Computed values

SrCa2N2 [C2/m] by r²SCAN -> net spin moment 0.00 μ_B/atom
Ca7HgO8 [Fm-3m] by r²SCAN -> net spin moment 0.00 μ_B/atom